At the DFT (LDA) level, ordered Mg0.5Zn0.5GeO2 [Pm, monoclinic] (remark: doubtful: it includes the strain energy of another functional's geometry) shows an energy of mixing from MgGeO2 and ZnGeO2 in the Pm structure of 13.67 meV/atom.